Crystal; Symmetry; Functional; Heat of formation [eV/atom]
Nb7S9; R3, no. 146; r²SCAN+rVV10; -1.23
Al2FeTa; Cm, no. 8; r2SCAN; -0.24